Computed values

1. C4GeSi3 (P3m1): GGA-PBE mean atomic volume 10.9 Å³/atom
2. Cd2ZnS2Se (P3m1): LDA calculated direct band gap 0.555 eV
3. HfO8Zr3 (Pmm2), +0.5% equibiaxial strain in (010): GGA-PBE calculated direct band gap 4.215 eV
4. Ge, 2D sheet: GFN1-xTB (tight binding) lowest optical phonon frequency at Γ (imaginary shown as negative) -85.06 cm^-1
5. LiSbZn (P4/nmm), +1% equibiaxial strain in (100): GGA-PBE mean atomic volume 21.3 Å³/atom
6. zinc-blende OZn: PET-MAD-S 1.6+D3(BJ) (machine-learned potential) Hill-averaged shear modulus G_H 38.32 GPa, modulus of elasticity (Hill average) 105.9 GPa, C11 172.3 GPa, C12 138.8 GPa, C44 65.96 GPa, Poisson's ratio (Voigt–Reuss–Hill average) 0.382 [experimental value: OZn (P63mc): shear modulus 45.6 GPa (polycrystal, 298 K), Young's modulus 123 GPa (298 K, isotropic average from single-crystal elastic constants), Poisson's ratio 0.36 (polycrystal, 298 K)]
7. FeO6Sr2Ta (P4/mmm): LAK DOS within ~0.2 eV of E_F 0.106 states/eV per atom, spin polarization P close to the Fermi level -62.57 %, largest local magnetic moment (spin contribution) 4.147 μB
8. CaCeAl2O6 (R32), at 2 GPa: GGA-PBEsol calculated direct band gap 1.356 eV